First-principles data

PBEsol+DMFT gives the (100) surface of FeCoSn4 (space group I422) (6.3 Å film) a largest long-lived d-shell local moment in the paramagnetic state of 1.335 μB, a highest instantaneous on-site magnetic moment of the d electrons of 2.024 μB and a m*/m$_{band}$ of 2.356.

PBEsol+DMFT predicts that F substituting for O (site 4 of 6) in AlNbO4 (space group P2) (1 in 24) has a largest long-lived d-shell local moment in the paramagnetic state of 0.844 μB and a highest instantaneous on-site magnetic moment of the d electrons of 1.493 μB.

PBEsol+DMFT predicts that the (001) surface plane of orthorhombic WCr (space group Imma) (4.3 Å film) has a largest long-lived d-shell local moment in the paramagnetic state of 0.339 μB, a highest instantaneous on-site magnetic moment of the d electrons of 1.984 μB and a m*/m$_{band}$ of 1.237.

PBEsol+DMFT predicts that the (11$\bar{2}$0) surface plane of hexagonal InVSe$_{2}$ (space group P$\bar{6}$m2) (6.6 Å film) has a largest long-lived d-shell local moment in the paramagnetic state of 0.605 μB, a highest instantaneous on-site magnetic moment of the d electrons of 1.912 μB and a m*/m$_{band}$ of 1.431.